Calculated properties

Within transition-state theory on r2SCAN+rVV10, the reaction O-H* + MoO2Cl2 → O-MoO2Cl* + HCl at a full inhibitor layer of acetylacetone (enol) (bound by Hacac + OH* → C5H7O2* + H2O; 2.8 per nm²) on wurtzite CoO(0001) with 5.7 bridging OH per nm² (a model of cobalt's native oxide) (1.40 nm² cell, gas at 10 Pa) (remark: not checked against measurements; from a constrained structure, not a true saddle; the top may be a constrained point on the way into the layer; the true top may be higher; with estimated vibrations) is found to have a log₁₀ of the net reaction rate per surface site (s⁻¹) at 250 °C, side reactions ignored of -4.3, a log₁₀ of the net reaction rate per surface site (s⁻¹) at 400 °C, side reactions ignored of -0.6 and a log₁₀ of the net reaction rate per surface site (s⁻¹) at 550 °C, side reactions ignored of 1.8.

Within transition-state theory on ωB97M-V//r2SCAN+rVV10, the reaction [C2H3O2]* + MoO2Cl2 → Cl* + [C2H3O2]MoO2Cl* at a full inhibitor layer of acetic acid (bound by AcOH + OH* → C2H3O2* + H2O; 4.1 per nm²), less one molecule per cell, on amorphous MoO<sub>3</sub> with 4.1 × 10¹⁴ OH/cm² (model of Mo native oxide) (at a gas pressure of 10 Pa, in a 1.46 nm² simulation cell) (remark: not checked against measurements; a structure isn't fully relaxed; from a constrained structure, not a true saddle; one patch of a glass that a learned potential made; the product can fall back, so it assumes a further step that takes 1 s; the reference layer relaxed to a lower form; with estimated vibrations) is found to have a log₁₀ of the net reaction rate per surface site (s⁻¹) at 250 °C, side reactions ignored of -6.0, a log₁₀ of the net reaction rate per surface site (s⁻¹) at 400 °C, side reactions ignored of -7.8 and a log₁₀ of the net reaction rate per surface site (s⁻¹) at 550 °C, side reactions ignored of -9.0.